{"compound": "α-cristobalite SiO2(101) with a surface Cl concentration of 4.9 × 10¹⁴ atoms/cm²", "system": "etch step (*O)2SiCl2 + HCl(g) → (*O)SiCl3 + *OH (HCl breaking the Si-O back bond; once the site has reacted with 1 HCl), A_cell = 1.63 nm²", "method": "RPBE//r²SCAN+rVV10", "remark": "not checked against measurements", "reactant adsorption energy (negative if bound) [eV]": 0.33, "E_rxn (product minus isolated reactants) [eV]": 1.44, "ΔEr for the best of the sites examined (separated reactants to product) [eV]": 0.29}
{"compound": "O-deficient site (V_O) with added H close to the a-HfO2/a-Al2O3 interface", "system": "5.5 Å into the a-HfO2 from interface 1", "method": "HSE06 hybrid DFT", "remark": "one site in one model; shallow levels aren't counted; the passivant doesn't stay bonded at the defect; includes a wider rearrangement of the stack", "stable charge state at the VBM of amorphous HfO2 [e]": 3, "stable charge state with the Fermi level at the conduction band minimum of a-HfO2 [e]": 1}
{"compound": "baddeleyite-type hafnia", "system": "H_i–Ca_Hf, total magnetic moment 1 μB for q = 0 and 0 μB for q = -1", "method": "HISS", "remark": "one charge is never the lowest (negative U); the host also self-traps holes; from an extrapolated curve; such barriers missed their lab check, and real ones can be far lower", "classical activation energy for hole capture at charge -1, from the CC diagram [eV]": 0.01, "Marcus activation energy for hole capture by the defect in charge state -1 [eV]": 0.02}
{"compound": "a-InGaZnO4 cooled at a rate of 270 × 10¹² K/s", "system": "O atom (of a hydroxyl; neighbours Ga at 1.88 Å (which has 4 O), In at 2.24 Å (6 O), Zn at 2.25 Å (5 O); H at 1.001 Å; 1.0 Å from the defect) at interstitial H (charge +1; as a hydroxyl; nearest metals Ga at 2.3 Å, Ga at 2.7 Å, Zn at 2.7 Å, In at 2.8 Å and Zn at 3.0 Å), spectral broadening 1 eV, measured ZnO peak used as the energy calibration standard", "method": "r²SCAN with half a core hole", "remark": "such values missed their lab check; a learned potential made the glass", "leading-edge position of the O K-edge XAS at σ_abs = 0.25 Mb [eV]": 533.79, "spectral centroid Ec of the oxygen K-edge absorption in the range 528 to 548 eV [eV]": 540.29, "O K-edge NEXAFS peak position (1st of 3) [eV]": 536.0, "energy of the 2nd of 3 peaks in the O K-edge XANES [eV]": 539.4, "O K-edge absorption peak energy (3rd of 3 peaks) [eV]": 541.5}
{"compound": "distorted, bare (100) slab of cubic TaN", "system": "surface Ta atom (bonded to 5 N, and to F of the adsorbate; 0.5 Å below the adsorbate-free surface's top heavy atom) beside reacted CF (split into C (on N and Ta) and F (on Ta)), adsorption density 0.65 nm⁻²", "method": "r²SCAN ΔSCF on r²SCAN+rVV10 geometries", "remark": "its lab check passed, but had no case like this; the thin slab distorts; the surface is metastable, as it has a lower form; the slab is probably too thin, so it may be 0.4 eV off; its calibration, in a metal, may not carry over; other products may be lower", "Ta 4f7/2 BE (vs. EF, one-point calibration to experiment) [eV]": 24.39}
{"compound": "β-Si3N4(0001) (NH2: 6.0 nm⁻², NH: 6.0 nm⁻²)", "system": "band of the Si-N stretch of NH2 bonded to Si (3 modes per cell) at the reacting site before the step N-H* + SiPh(OMe)3 → N-SiPh(OMe)2* + MeOH, 1.5 nm² per periodic cell", "method": "rev-vdW-DF2", "remark": "not checked against measurements", "IR intensity per cell from the dynamic dipole normal to the surface [km/mol]": 62}
{"compound": "gallium arsenide (GaAs)", "space_group": "F-43m, No. 216", "system": "Fe on Ga's site at the As core of the perfect 60° dislocation, Burgers vector 1/2⟨110⟩, line along ⟨110⟩, glide plane (111), core structure: glide set, with a 5/7 ring and a single period, one defect per 16.0 Å of line", "method": "HSE06 on r²SCAN geometries", "remark": "the same calculation in r2SCAN missed its lab check in Si; includes the potential of a charged line, which depends on the cell", "binding energy to the dislocation (positive = attractive) at a Fermi level 0.17 eV above the VBM [eV]": 1.13, "binding energy to the dislocation (positive = attractive) at a Fermi level 1.08 eV above the VBM [eV]": 0.42}
{"compound": "HZO (HfZrO4)", "space_group": "Pc, No. 7", "system": "point defect C_O, O site, 2 Hf + 2 Zr neighbours at a mean 2.19 Å, net moment 0 μB at charge +4 and 1 μB at charge +3, metastable form at charge +4", "method": "DD-r²SCAN", "remark": "it has rearranged away from the named sites", "ε(+4/+3) − Ev [eV]": 2.74, "Ec − ε(+4/+3) [eV]": 3.59}
{"compound": "zinc-blende ZnS", "space_group": "F-43m", "system": "interstitial Ta", "method": "r²SCAN with HSE06 band edges", "remark": "a lower state may be missing; such peaks were too low in GaN", "PL band maximum ħω_max for radiative capture of a VBM hole in charge state +1 [eV]": 1.61}
{"compound": "scission of the Ge–O linkage in Ge(GeH3)2(OH)–OGeH3 (cluster representing the native oxide on Ge) by HCl in water", "system": "3 extra explicit H2O, [preassociated etchant] = 1 M, associative mechanism", "method": "LC-ωPBE-D3(BJ)/SMD//B3LYP-D4", "remark": "this method missed its lab check; the change with temperature is unreliable", "log10 k (Eyring, per bond, k in s⁻¹, 80 °C, 1 M preassociated etchant)": 8.3}
{"compound": "amorphous In-Zn-O with In:Zn = 1:1", "system": "O atom (bonded to 2 In and 2 Zn at 1.98 to 2.31 Å), quenched structure 5, no defects", "method": "r²SCAN with semicore states", "remark": "such values missed their lab check; a learned potential made the glass", "¹⁷O NMR quadrupolar coupling parameter C_Q [MHz]": 1.71}
{"compound": "HfF4(-111)", "system": "reaction Hf* + 4 F* + 4 H2(g) → Hf vacancy + HfH4(g) + 4 HF(g) at a top Hf atom (originally bonded to 6 F), 1.78 nm² cell", "method": "RPBE//r²SCAN+rVV10", "remark": "r2SCAN+rVV10 missed its lab check on which materials etch", "overall ΔE per removed atom [eV]": 10.10}
{"compound": "the reaction CH2CF2* → CHCF2* + H* on Rh(100)", "method": "optB88-vdW//rev-vdW-DF2", "remark": "the same calculation in rev-vdW-DF2 missed its lab check", "activation energy from the adsorbed reactant [eV]": 0.58, "apparent activation barrier, referenced to the gas-phase reactant [eV]": -0.83}
{"compound": "the aqueous cleavage of the Si-N bond of Si(OPO(OH)2)(OH)2-NHSiH3 (a cluster model of nitride in phosphoric acid) by F⁻ with NH4⁺", "system": "3 further explicit waters, etchant at 1 mol/L, its parts already together, associative path", "method": "ωB97M-V/C-PCM//B3LYP-D4", "remark": "this method missed its lab check", "ΔGRC relative to isolated reactants (T = 25 °C) [kJ mol⁻¹]": -30.7, "Gibbs energy of activation Δ‡G for TS1 measured from the isolated reactants (formation of the Si-F bond, 25 °C) [kJ mol⁻¹]": 15.6, "G_rel of the intermediate (adduct, 25 °C, separated reactants as reference) [kJ mol⁻¹]": -46.1, "Gibbs free energy change ΔG on going from the separated reactants to the second TS (Si–N scission) at 25 °C [kJ mol⁻¹]": -36.0, "relative Gibbs energy of the post-reaction complex (25 °C, separated reactants as zero) [kJ mol⁻¹]": -50.4}
{"compound": "gaseous SiCl2(NCO)", "system": "name: dichloro(isocyanato)silicon", "method": "binary-encounter-Bethe (BEB) theory on G0W0 levels//ωB97X-D3(BJ)", "remark": "not checked against measurements", "total electron ionization cross section at 10 eV [Å²]": 0.0631, "total electron ionization cross section at 12 eV [Å²]": 0.264, "total electron ionization cross section at 15 eV [Å²]": 1.59, "total electron ionization cross section at 20 eV [Å²]": 4.64, "total electron ionization cross section at 30 eV [Å²]": 9.13, "total electron ionization cross section at 50 eV [Å²]": 13.0}
{"compound": "Al2O3/Al0.25Ga0.75N(0001)", "system": "N atom (bonded to 2 Al at 1.89 to 2.15 Å and 2 Ga at 1.94 to 1.96 Å; 3.2 Å from the defect's centre; 0.8 Å into the Al0.25Ga0.75N from the interface at the N face (000-1) of Al0.25Ga0.75N) at an N dangling bond (backed by three Al) (charge 0; spin moment 1 μB; 1.3 Å into the Al0.25Ga0.75N from the interface at the N face (000-1) of Al0.25Ga0.75N) in a stack", "method": "PBEsol ΔSCF on HSE06 geometries", "remark": "atoms' shifts narrowly missed their lab check; one small model of the interface; the glass has partly ordered; the mean of any spin-split line", "N 1s CLS vs. the mean BE in the defect-free Al0.25Ga0.75N interior [eV]": -0.41}
{"compound": "V_P near the interface of Al2O3 with the In-terminated (001) face of InP", "system": "depth 2.0 Å into InP from interface 1 (top cation-terminated InP(001)/Al2O3 interface), bonded to 4 In", "method": "HSE06 hybrid DFT", "remark": "one site in one model; one charge is only metastable; includes a wider rearrangement of the stack; this method missed its lab check", "trap energy ET − EV for the +3/+1 transition, with respect to the InP valence band [eV]": -0.01, "trap depth below the InP conduction band edge, +3/+1 transition [eV]": 1.33, "(+3/+1) charge transition level above the a-Al2O3 VBM [eV]": 1.72, "trap level (+3/+1) below EC of a-Al2O3 [eV]": 3.72, "trap energy ET − EV for the +2/+1 transition, with respect to the InP valence band [eV]": -0.60, "trap depth below the InP conduction band edge, +2/+1 transition [eV]": 1.92}
{"compound": "amorphous In-Zn oxide (In:Zn = 1:5)", "system": "Zn atom (neighbours O at 1.89 and 1.89 Å; H at 1.60 Å; nearest metal Zn at 2.81 Å; 1.6 Å from the defect) at an O vacancy holding two H (charge 0; as two H on metals; the missing O was bonded to 2 In and 2 Zn; nearest metals Zn at 1.9 Å, In at 2.2 Å, In at 2.5 Å, Zn at 2.7 Å and Zn at 3.6 Å)", "method": "r²SCAN ΔSCF", "remark": "not checked against measurements; a learned potential made the glass", "Zn 2p core-level shift (CLS) from the mean Zn binding energy in the pristine film [eV]": 0.96}
{"compound": "β-gallium(III) oxide", "space_group": "C2/m, No. 12", "system": "point defect W_Ga, charge 0, spin 3/2, on the Ga site with 6 O at a mean 2.00 Å, about Cs symmetry, nucleus: Ga with 6 O at 1.92 to 2.08 Å, 3.1 Å from the atom with the most spin, mean of 2 alike", "method": "HSE06 hybrid DFT", "remark": "the isotropic part lacks core polarization", "Fermi contact term for ⁶⁹Ga [MHz]": 74.7, "dipolar hyperfine coupling T(⁶⁹Ga) (A∥ = A_iso + 2T) [MHz]": 0.88}
{"compound": "quicklime (CaO)", "space_group": "Fm-3m, No. 225", "system": "tensile axis ∥ [110], all other σij = 0", "method": "DFT (PBEsol)", "remark": "past the first instability in r2SCAN", "true tensile stress σ at ε = 17.5% [GPa]": 21.6, "true tensile stress σ at ε = 20% [GPa]": 22.8, "true tensile stress σ at ε = 22.5% [GPa]": 23.7, "true tensile stress σ at ε = 25% [GPa]": 24.2, "true tensile stress σ at ε = 27.5% [GPa]": 24.5, "true tensile stress σ at ε = 30% [GPa]": 24.5}
{"compound": "PH2 adsorbed on the Al-terminated NiAl(100) surface", "method": "RPBE//rev-vdW-DF2", "remark": "the same calculation in rev-vdW-DF2 missed its lab check", "formation energy relative to PH3(g) and H2(g) [eV]": -1.19}
{"compound": "Si(110):H (1 H per top Si)", "system": "etch step F2(g) → F (on the site's neighbour Si) + F (on the site's own Si), with the surface's Si-Si parted (the first reaction of F2 near the Si-Si back bond of (*Si)(*SiH)SiF2; once the site has reacted with 1 HF), A_cell = 1.25 nm²", "method": "r²SCAN+rVV10", "remark": "the saddle may be that of another motion", "TS bond distance of the F–F bond cleaved in the reaction [Å]": 1.40}
{"compound": "O-precovered Mo(110) (9.1 O per nm²) with adsorbed Mo(CH2CHCHCH2)3", "system": "slab cell with a surface area of 1.75 nm²", "method": "r²SCAN+rVV10//rev-vdW-DF2", "remark": "the same calculation in rev-vdW-DF2 missed its lab check on clean surfaces", "adsorption energy (negative values indicate binding) [eV]": -3.14}
{"compound": "interstitial O near the interface of orthorhombic HfO2(100) on amorphous SiO2", "system": "0.5 Å into the amorphous SiO2 from interface 1, bonded to 1 Hf + 1 O at charge +1, bonded to 1 Hf + 1 Si at charge -2", "method": "HSE06 hybrid DFT", "remark": "one site in one model; this method missed its lab check", "isotropic HFCC (17O) of the atom with the largest spin population, charge state +1 [MHz]": -49.6}
{"compound": "chlorinated α-Al2O3(0001), with 5.1 terminal Cl and 5.1 bridging OH per nm²", "system": "etch step *AlCl + HCl(g) → *AlCl-Cl + H (on 1 O) (HCl splitting its H-Cl bond), 1.37 nm² cell", "method": "HSE06-D3(BJ)//r²SCAN+rVV10", "remark": "not checked against measurements", "reactant adsorption energy (negative if bound) [eV]": -0.21, "E_rxn (product minus isolated reactants) [eV]": -0.04, "reaction energy of the same dissociation, from separated reactants to the lowest product found (bonding may differ from the equation) [eV]": -0.16}
{"compound": "amorphous phase of In-Ga-Zn-O with 2:3:1 cation stoichiometry", "system": "Zn atom (bonded to 5 O; 3.80 Å from the defect) at an O vacancy holding two H (charge 0; as two H on metals; the missing O was bonded to 1 In and 2 Ga; nearest metals Ga at 2.0 Å, In at 2.1 Å, Ga at 2.5 Å, In at 3.0 Å and Ga at 3.4 Å)", "method": "r2SCAN meta-GGA", "remark": "such values missed their lab check; a learned potential made the glass", "⁶⁷Zn C_Q [MHz]": 18.9, "ηQ": 0.32}
{"compound": "palladium silicide (Pd2Si)", "space_group": "P-62m, No. 189", "system": "point defect Re_Pd, most stable of the symmetry-inequivalent sites", "method": "r2SCAN meta-GGA", "remark": "not checked against measurements", "heat of solution of rhenium (references: bulk Re and bulk Pd) [eV]": 2.22}
{"compound": "cluster of 4 Mg atoms on adsorbate-free Ge(100) in the p(2×2) buckled-dimer reconstruction", "system": "most stable cluster geometry obtained, surface reaction not included", "method": "r²SCAN+rVV10", "remark": "this method missed its lab check; may include a change of the surface itself; an atom lies within the surface; the flat form isn't level", "single-atom removal energy, referenced to an isolated adatom on the surface [eV]": 0.24}
{"compound": "uncovered (100) face of copper", "system": "N atom (in C2H6N; bonded to 2 C, and to 2 Cu of the surface) of reacted Sn(NMe2)4 (split into C6H18N3Sn (on Cu) and C2H6N (on Cu)), adsorption density 0.99 nm⁻²", "method": "RPBE ΔSCF on r²SCAN+rVV10 geometries", "remark": "its lab check passed, but had no case like this; other products may be lower", "N 1s BE (vs. EF, one-point calibration to experiment) [eV]": 397.74}
{"compound": "the reaction Si2H6* → SiH3SiH2* + H* on Si-terminated TaSi2(10-12) precovered with 7.9 Br per nm²", "system": "1.53 nm² cell", "method": "r²SCAN+rVV10//rev-vdW-DF2", "remark": "the same calculation in rev-vdW-DF2 missed its lab check on clean surfaces' barriers; the surface itself rearranges; an adsorbed state may be short-lived; the layer has a lower arrangement that the search missed; the saddle has no imaginary mode on a rigid slab; the layer rearranges into a higher form than its reference, and a lower one may exist; may include a further rebuilding of the surface; DFT didn't follow the whole path", "Ea,rev (from separately adsorbed products) [eV]": 0.50}
{"compound": "C", "space_group": "Fd-3m", "system": "Ge on C's site next to N on C's site, charge 0, spin 1/2, about Cs symmetry, nucleus: C with 4 C at 1.53 to 1.54 Å, 3.72 Å from the atom with the most spin, mean of 2 alike", "method": "DD-PBE0 on HSE06 geometries", "A_iso(¹³C) [MHz]": 13.7, "¹³C anisotropic hyperfine parameter b (A∥ = a + 2b) [MHz]": 1.23, "site spin magnetisation (Voronoi-cell integration) [electrons]": 0.010}
{"compound": "amorphous phase of In-Ga-Zn-O with 2:1:3 cation stoichiometry", "system": "O atom (bonded to 3 In and 1 Zn; 3.15 Å from the defect) at an O vacancy (charge 0; the missing O was bonded to 2 In and 1 Zn; nearest metals In at 2.0 Å, Zn at 2.3 Å, In at 2.6 Å, Zn at 2.6 Å and In at 3.0 Å)", "method": "HSE06 on r²SCAN geometries", "remark": "such values missed their lab check; a learned potential made the glass; it may ionize in a larger cell", "¹⁷O NMR quadrupolar coupling parameter C_Q [MHz]": 3.06}